Computed values

We ran PBEsol on IrCo2Al [P4/mmm] and found that its mean density of states in a window of roughly ±0.2 eV centred on EF is 1.187 states/eV per atom, its ⟨vF⟩ is 2.590 10⁵ m/s, its spin polarisation of the electronic states near the Fermi level is 2.41 %, its G_VRH is 122.3 GPa, its Hill-averaged Young's modulus is 314.1 GPa and its elastic stiffness constant C11 is 466.3 GPa.
We ran rev-vdW-DF2 on Fe4ScCa [F-43m, cubic] and found that its mean density of states in a window of roughly ±0.2 eV centred on EF is 0.857 states/eV per atom, its spin polarisation of the electronic states near the Fermi level is -20.58 % and its maximum spin magnetic moment on a single atom is 1.544 μB.
When GaZn4CdOs2 [R-3m, rhombohedral] (under an applied pressure of 16 GPa) is calculated with PBEsol, the mean density of states in a window of roughly ±0.2 eV centred on EF is 0.359 states/eV per atom.
When Ta2TiC3 [P-3m1, trigonal] is calculated with r2SCAN, the mean density of states in a window of roughly ±0.2 eV centred on EF is 0.294 states/eV per atom.
We ran PBEsol on ZrWNbC3 [P3m1] and found that its mean density of states in a window of roughly ±0.2 eV centred on EF is 0.357 states/eV per atom.
We ran optB88-vdW on ZrMoSe3Te [P3m1] and found that its mean density of states in a window of roughly ±0.2 eV centred on EF is 0.411 states/eV per atom.
When In5Sb4As [R3m] (on the lattice of Ga5Sb4As) is calculated with PBEsol (remark: doubtful), the mean density of states in a window of roughly ±0.2 eV centred on EF is 0.023 states/eV per atom.
We ran PBE on VSrAs2 [I4/mmm, tetragonal] (remark: doubtful) and found that its mean density of states in a window of roughly ±0.2 eV centred on EF is 0.624 states/eV per atom.
We ran PBEsol on Li2Cl3 [R-3c, rhombohedral] and found that its mean density of states in a window of roughly ±0.2 eV centred on EF is 1.108 states/eV per atom.
When Ni2Ge [P63/mmc] (at 6 GPa) is calculated with LDA, the mean density of states in a window of roughly ±0.2 eV centred on EF is 0.584 states/eV per atom.
When a sheet of Ge is calculated with PBE+D3(BJ), the mean density of states in a window of roughly ±0.2 eV centred on EF is 0.138 states/eV per atom and the mean 2D Young's modulus is 52.12 N/m.
When B2 ScAg is calculated with PBEsol, the mean density of states in a window of roughly ±0.2 eV centred on EF is 0.843 states/eV per atom, the ⟨vF⟩ is 4.371 10⁵ m/s, the G_VRH is 36.26 GPa, the Hill-averaged Young's modulus is 96.08 GPa, the elastic stiffness constant C11 is 122.5 GPa and the elastic stiffness constant C12 is 75.93 GPa.
We ran PBEsol on Cu2PI [R-3m, rhombohedral] (using the Mn2PI cell parameters) and found that its mean density of states in a window of roughly ±0.2 eV centred on EF is 0.528 states/eV per atom and its ⟨vF⟩ is 6.591 10⁵ m/s.
We ran BLYP on RuZrC [P-62m, hexagonal] ((11-20) in-plane biaxial strain of +1.2%) and found that its mean density of states in a window of roughly ±0.2 eV centred on EF is 0.492 states/eV per atom, its energy relative to the unstrained structure is 4.408 meV atom⁻¹ and its half-trace of the in-plane stress tensor (compression negative) is 4.319 GPa.
When Ga2NbScSb2 [Amm2, orthorhombic] ((001) in-plane biaxial strain of +0.8%) is calculated with PBEsol, the mean density of states in a window of roughly ±0.2 eV centred on EF is 0.366 states/eV per atom, the energy relative to the unstrained structure is 1.314 meV atom⁻¹ and the half-trace of the in-plane stress tensor (compression negative) is 1.518 GPa.
When L10 FeNi [P4/mmm, tetragonal] is calculated with PBE, the mean density of states in a window of roughly ±0.2 eV centred on EF is 0.589 states/eV per atom, the ⟨vF⟩ is 5.015 10⁵ m/s, the spin polarisation of the electronic states near the Fermi level is -43.91 % and the maximum spin magnetic moment on a single atom is 2.691 μB. Experimentally, Fe0.5Ni0.5 (alloy, Fm-3m) has an ordered moment of 2.54 μB (single crystal, for Fe, 300 K, disordered, neutron scattering).
When Ni2Al [P-3m1] (+4.5% uniaxial strain along [11-20]) is calculated with LDA, the mean density of states in a window of roughly ±0.2 eV centred on EF is 0.480 states/eV per atom, the energy relative to the unstrained structure is 4.358 meV atom⁻¹ and the σ_uniaxial (tensile > 0) is 5.237 GPa.
We ran rSCAN on V2InAgO6 [P4/mmm, tetragonal] and found that its mean density of states in a window of roughly ±0.2 eV centred on EF is 0.288 states/eV per atom and its spin polarisation of the electronic states near the Fermi level is 44.54 %.
We ran PBEsol on VMoS4 [P-6m2, hexagonal] (uniaxially strained by +1% along [1-100]) and found that its mean density of states in a window of roughly ±0.2 eV centred on EF is 0.336 states/eV per atom, its spin polarisation of the electronic states near the Fermi level is -36.26 % and its maximum spin magnetic moment on a single atom is 0.729 μB.
When GaS [F-43m, cubic] is calculated with revTPSS, the mean density of states in a window of roughly ±0.2 eV centred on EF is 0.787 states/eV per atom and the ⟨vF⟩ is 3.799 10⁵ m/s.
We ran PBEsol on Sn8AuPd [C222, orthorhombic] ((001) in-plane biaxial strain of -2%) and found that its mean density of states in a window of roughly ±0.2 eV centred on EF is 0.385 states/eV per atom.
When a sheet of WVS2Se2 is calculated with r²SCAN+SOC, the mean density of states in a window of roughly ±0.2 eV centred on EF is 0.510 states/eV per atom.
We ran rev-vdW-DF2 on PbBeSTe [R3m, rhombohedral] (uniaxially strained by -1.2% along [11-20]) (remark: doubtful) and found that its mean density of states in a window of roughly ±0.2 eV centred on EF is 0.264 states/eV per atom.
When CsCl-type RuSi [Pm-3m] (on the lattice of RuAl) is calculated with BLYP (remark: doubtful), the mean density of states in a window of roughly ±0.2 eV centred on EF is 0.151 states/eV per atom.
When RhRu2YSi2 [Cmmm, orthorhombic] is calculated with PBEsol, the mean density of states in a window of roughly ±0.2 eV centred on EF is 0.661 states/eV per atom.
We ran rSCAN on Nb3Sn [Pm-3m] (at 3 GPa) and found that its mean density of states in a window of roughly ±0.2 eV centred on EF is 0.936 states/eV per atom and its ⟨vF⟩ is 3.086 10⁵ m/s.
We ran PBEsol on Fe2MnNi [R-3m] (remark: doubtful) and found that its mean density of states in a window of roughly ±0.2 eV centred on EF is 1.301 states/eV per atom, its ⟨vF⟩ is 2.904 10⁵ m/s, its spin polarisation of the electronic states near the Fermi level is -9.50 % and its maximum spin magnetic moment on a single atom is 1.331 μB.
When ZrCu2Sb2 [P-3m1, trigonal] is calculated with revPBE, the mean density of states in a window of roughly ±0.2 eV centred on EF is 0.375 states/eV per atom.
We ran rSCAN on CsCl-type MoTa (sheared by +1.8% between the [001] and [110] axes) and found that its mean density of states in a window of roughly ±0.2 eV centred on EF is 0.603 states/eV per atom, its ⟨vF⟩ is 7.723 10⁵ m/s, its energy relative to the unstrained structure is 0.791 meV atom⁻¹ and its shear stress is 0.999 GPa.
We ran r2SCAN on Nb and found that its mean density of states in a window of roughly ±0.2 eV centred on EF is 1.463 states/eV per atom and its ⟨vF⟩ is 5.768 10⁵ m/s.
We ran r2SCAN on NiCoAs2 [P-3m1, trigonal] (uniaxial strain ∥ [11-20]: -2.4%, transverse dimensions constant) and found that its mean density of states in a window of roughly ±0.2 eV centred on EF is 0.623 states/eV per atom and its ⟨vF⟩ is 4.546 10⁵ m/s.
When HgCuPb2O4 [P4/mmm, tetragonal] is calculated with WC, the mean density of states in a window of roughly ±0.2 eV centred on EF is 0.113 states/eV per atom.